Calculated properties

[PBEsol (partly with r²SCAN force constants) + T-matrix] indium gallium zinc oxide (space group R3m), Sc_Zn defect, ordered structure, +1 charge state (remark: not checked against measurements; the defect's scattering is probably a little low; a charged defect's resonance can depend on the cell's size; the real, disordered material conducts heat much less well): lowest resonant phonon-scattering frequency, sharp or broad, from the scattering phase shifts = 2.9 THz
[hybrid DFT (HSE06)] interstitial hydrogen near the interface between amorphous La2O3 and the underlying amorphous HfO2, within amorphous La2O3, 0.7 Å off interface 1, attached to 1 O in charge state q = +1, to 1 Hf and 2 La in charge state q = -1, electron chemical potential at the VBM of a-La2O3, H2 molecules as reference (remark: one site in one model; not checked against measurements): formation energy, charge state 0 = 2.30 eV
[DFT-PBEsol] S substituting for Ru at the coincidence interface of RuAl(110) with O-terminated α-quartz SiO2(0001), one solute atom per 1.26 nm², matched at 10:6 surface cells, rotated by 0°, SiO2 strained by 1.1% and -1% (remark: the same calculation in r2SCAN missed its lab check; an idealized interface, with no sites tried inside the SiO2; the partner has distorted; the interface was relaxed in a higher electronic state; the conductor would break within itself first; the fracture surfaces are metastable; the bare oxygen-rich face may have a lower form): effect of solute on work of separation, per solute atom, Rice-Wang (positive = cohesion-enhancing, negative = embrittling), RuAl-side fracture surface carrying the solute = 0.59 eV
[r²SCAN on HSE06 geometries] α-alumina, (Cl_O + Si_Al) complex, charge -1, spin 1/2, about C1 symmetry, nucleus: O with 4 Al at 1.87 to 1.98 Å, 2.72 Å from the atom with the most spin: electric quadrupole interaction constant eQV_zz/h of O-17 = 2.52 MHz, net spin within the atom's Voronoi cell = 0.020 electrons
[a mean-field microkinetic model on optB88-vdW//rev-vdW-DF2 (worse than guessing on published processes)] plasma-free ALD of ZrSi2 on the Si-terminated (021) face of ZrSi2 (axes ordered c < a < b) with sequential ZrCl4, Si2Cl6 and H2 pulses, doses: 10 Pa for 2 s then 100 Pa for 10 s then 100 Pa for 10 s, with 5 s purges (remark: this model missed its lab check; no growth of ZrSi2; that may be false, as this functional puts deposition too far uphill): net Si growth per cycle at 300 °C = 0.00 atoms/nm², net Zr growth per cycle at 300 °C = 0.00 atoms/nm², net Si growth per cycle at 400 °C = 0.088 atoms/nm², net Zr growth per cycle at 400 °C = 0.044 atoms/nm²
[RPBE//r²SCAN+rVV10] (110) CuI surface, reaction Cu* + PMe3(g) → Cu(PMe3)* at a top Cu atom (originally bonded to 3 I), 1.52 nm² surface cell (remark: not checked against measurements; includes a rearrangement of the surface): ΔE_uptake of the ligand = -0.49 eV
[DFT (r2SCAN)] silicon carbide (space group F-43m), substitutional F on the C site at the C core of a Lomer dislocation, Burgers vector 1/2⟨110⟩, line along ⟨110⟩, glide plane (001), core structure: 5/7 ring, one defect per 12.3 Å of line (remark: an electronic state is unsure; the crystal between the cell's cores is strongly sheared): dNN(F) at the dislocation core, q = +1 = 1.63 angstrom, Loewdin partial charge of the fluorine atom at the dislocation core, for overall defect charge +1 = -0.47 e, core-centre distance of the minimum-energy site, charge +1 = 3.1 angstrom, excess Voronoi volume of its most stable site in the clean dislocation core, for charge state +1 = 5.2 %
[harmonic transition-state theory on RPBE//rev-vdW-DF2] step in which adsorbed CHCHCHCCH and adsorbed O react to give adsorbed CHCCHCHC and adsorbed OH on Cu(111): log₁₀(k1/s⁻¹), forward step, per site with θ = 1 for each adsorbed reactant, T = 200 °C = 3.5, log₁₀(k1/s⁻¹), forward step, per site with θ = 1 for each adsorbed reactant, T = 300 °C = 5.2, log₁₀(k1/s⁻¹), forward step, per site with θ = 1 for each adsorbed reactant, T = 400 °C = 6.3, log₁₀(k_−1/s⁻¹), reverse step, per site with θ = 1 for each reacting adsorbate, T = 300 °C = 4.5
[rev-vdW-DF2] the reaction Ru(CH2CHCHCH2)(PhEt)* → Ru(PhEt)* + CH2CHCHCH2* on Ru(10-11), PhEt: ethylbenzene: TS Ru···C distance (bond cleavage) = 2.69 angstrom, TS imaginary mode frequency with a frozen slab (absolute value) = 31 cm⁻¹, zero-point energy correction to the forward activation energy = 0.01 eV
[harmonic transition-state theory on rev-vdW-DF2] reaction Ti(N(CH3)2)2Cl2* → Ti(CH3NCH2)(N(CH3)2)Cl2* + H* on Al-terminated γ-TiAl(110) precovered with 5.8 C2H5 per nm², surface cell area 1.37 nm² (remark: this method missed its lab check on clean surfaces' barriers; the surface itself rearranges; may include a further rebuilding of the surface; may be too fast, as any rise to the separated fragments isn't counted): base-10 logarithm of the forward reaction rate constant in s⁻¹ at 200 °C = -7.9, base-10 logarithm of the forward reaction rate constant in s⁻¹ at 300 °C = -4.4, base-10 logarithm of the forward reaction rate constant in s⁻¹ at 400 °C = -1.9, log10 of the reactive sticking coefficient at 300 °C, neglecting site blocking by the layer = -17.5
[HSE06 ΔSCF on r²SCAN+rVV10 geometries] hydroxyl-covered wurtzite-type ZnO(0001) bearing 5.6 bridge-bonded OH groups per square nanometer, surface O atom (bonded to 2 H and Zn; donating 2 H bonds to O; 0.6 Å above the adsorbate-free surface's top heavy atom) beside reacted SiH2Cl2 (split into ClH2Si (on O) and Cl (on Zn)), at a coverage of 0.92/nm² (remark: its lab check passed, but had no case like this; the slab has an unscreened polarization field; the slab's own field lowers the top's lines by roughly 0.2 eV against the substrate's; other products may be lower): O 1s binding energy (referenced to the vacuum level of the adsorbate-free surface, calibrated to one measured line) = 535.85 eV, oxygen 1s core-electron binding energy shift (ΔCEBE) from the same level in the substrate = 2.73 eV
[HSE06 on r²SCAN geometries] a-InGaZnO (In:Ga:Zn = 1:2:1), O atom (bonded to 2 In and 1 Ga at 1.79 to 2.25 Å), pristine, quenched model 5 (remark: such values missed their lab check; a learned potential made the glass): ¹⁷O NMR quadrupolar coupling parameter C_Q = 4.93 MHz
[DFT (r2SCAN)] Co in place of Sc at the Al3Sc(111) / TaN(0001) (WC-type, N-terminated) coincidence interface, substituting on the most open Sc site, one solute atom per 0.87 nm², matched at 1:4 surface cells, rotated by 0°, TaN strained by -1.6% and -1.6% (remark: not checked against measurements; an idealized interface, with no sites tried inside the TaN): energy of the segregated solute minus that of the solute on a substitutional site in bulk Al3Sc = -0.37 eV
[r²SCAN+rVV10//rev-vdW-DF2] HfSi2(s) formation via HfF4(g) + 2 Si2H6(g) → HfSi2(s) + 2 SiF2(g) + 6 H2(g) (remark: this method missed its lab check, putting depositions too far uphill): reaction energy (electronic) = 2.52 eV, Gibbs reaction energy at 200 °C, all gases at 1 bar each = -0.38 eV, Gibbs reaction energy at 300 °C, all gases at 1 bar each = -0.93 eV, Gibbs reaction energy at 400 °C, all gases at 1 bar each = -1.48 eV
[DD-r²SCAN] HZO (space group Pc), Sb_Hf defect, M_tot = 0 μ_B at q = +1, M_tot = 1 μ_B at q = 0 (remark: one charge is never the lowest (negative U); such values missed their lab check): reorganization energy in charge state +1, from the optimized geometry of charge state 0 = 1.62 eV, SHR in charge state +1, from the geometry of charge state 0 = 35, effective phonon energy at charge +1, +1/0 configuration coordinate = 42 meV, reorganization energy in charge state 0, from the optimized geometry of charge state +1 = 1.63 eV, SHR in charge state 0, from the geometry of charge state +1 = 41, effective phonon energy at charge 0, +1/0 configuration coordinate = 36 meV
[DFT (r2SCAN)] amorphous indium-zinc oxide (2:1 In:Zn), O atom (bonded to 3 In; 3.04 Å from the defect) at an O vacancy holding one H (charge +1; as H on metal; the missing O was bonded to 3 In; nearest metals In at 2.0 Å, In at 2.3 Å, In at 3.4 Å, In at 3.6 Å and In at 3.8 Å) (remark: such values missed their lab check; a learned potential made the glass): ¹⁷O NMR quadrupolar coupling parameter C_Q = 5.47 MHz, electric-field-gradient (EFG) asymmetry η = 0.43
[ωB97M-V/SMD//B3LYP-D4] aqueous reaction in which H2O2 combined with NH3 oxidizes the silicon–silicon bond of SiHF2-SiH3 (a molecular model of silicon), multi-step oxidation pathway, 3 extra explicit waters, 1 mol L⁻¹ pre-associated etchant (remark: this method missed its lab check): reactant complex (RC) electronic energy relative to infinitely separated reactants = -32.5 kJ/mol, relative electronic energy of TS1 (Si–O formation and H transfer, separated reactants set to zero) = -19.3 kJ/mol, electronic energy of the intermediate adduct with respect to the isolated reactants = -84.4 kJ/mol, electronic energy of transition state 2 with respect to the isolated reactants, Si-O formation, Si-Si cleavage, O-O cleavage and H transfer = -41.2 kJ/mol, ΔE_elec of the product complex vs. separated reactants = -645.3 kJ/mol
[optB88-vdW//rev-vdW-DF2] reaction Ti(N(CH3)2)3(Cp)* → Ti(CH3NCH2)(N(CH3)2)2(Cp)* + H* on Si/Ti-terminated C54-TiSi2(131) (axes a < b < c) (remark: the same calculation in rev-vdW-DF2 missed its lab check; an adsorbate's ring lies on the surface, and has nearly left its metal; the barrier may be too low, as DFT didn't follow the whole path): activation barrier relative to the adsorbed reactant = 1.07 eV
[RPBE//rev-vdW-DF2] Mo(N(CH3)2)3 adsorbed on the Mo(321) surface carrying 13.2 preadsorbed O atoms per nm², surface cell area 1.67 nm² (remark: the same calculation in rev-vdW-DF2 missed its lab check on clean surfaces; the layer has a lower arrangement that the search missed): formation energy w.r.t. Mo(s) + CH4(g) + NH3(g) + H2(g) = 6.75 eV
[r²SCAN molecular dynamics] hydroxylated m-HfO2 (001) with bridging OH at 7.6 per nm², recoil ejection of Hf from the surface, 12.63 eV Hf recoil perpendicular to and away from the surface, site 1.70 Å below the outermost atom, 6 Hf–O surface bonds, cell area 1.06 nm², 0 K, one run (remark: may be off, as the trajectory didn't conserve energy well): off-normal angle of the HfO(OH)2 trajectory as it gets clear of the surface = 17 degrees, parallel kinetic energy E∥ of HfO(OH)2 on clearing the surface = 0.05 eV, rovibrational kinetic energy of HfO(OH)2 as it clears the surface = 0.49 eV, total kinetic energy of the slab atoms at the moment the HfO(OH)2 comes clear = 2.06 eV, maximum displacement magnitude among slab atoms when the HfO(OH)2 has just cleared the surface = 2.43 angstrom
[PBEsol on r²SCAN+rVV10 geometries] a free-standing (001) film of 6 cation layers cut from antipolar orthorhombic (Pbca) ZrO2, indexed on a 10.1 × 5.3 × 5.1 Å cell, at -3% biaxial strain, bare (remark: not checked against measurements; it may have no barrier to the lower form; only metastable): surface formation energy (mean of both faces, relative to the equally strained crystal) = 1.68 J/m^2, formation energy from unstrained monoclinic (P21/c) bulk = 551.4 meV per cation, abs(E_vac(top face) − E_vac(bottom face)) = 0.00 eV
[DD-PBE0] V_O in amorphous In-Ga-Zn-O (In:Ga:Zn = 4:1:1 at. ratio), 174-atom supercell, sample 3 (remark: a learned potential made the glass; not checked against measurements): percolation barrier for migration, referenced to the deepest site, charge +2 = 1.15 eV
[r²SCAN on HSE06 geometries] hexagonal La2O3 (space group P-3m1), Cu on La's site, charge +2, spin 1, about C1 symmetry, nucleus: O with 3 La at 2.28 to 2.36 Å, 3.23 Å from the atom with the most spin (remark: a lower, rearranged state exists): electric quadrupole interaction constant eQV_zz/h of O-17 = -2.30 MHz, net spin within the atom's Voronoi cell = 0.091 electrons
[r²SCAN+rVV10 with HSE06 band edges] stibnite antimony trisulfide (space group Pnma), Ar_i defect, optimal growth conditions for doping, Ar at 0 eV on a chemical-potential scale where the pure element is 0 (remark: a lower state may be missing; not converged with the cell's size; not checked against measurements): formation energy at the VBM for charge state +1 = 2.04 eV, formation energy at the VBM for charge state 0 = 1.78 eV, formation energy at the VBM for charge state -2 = 4.91 eV, defect formation enthalpy with the Fermi energy at midgap = 1.78 eV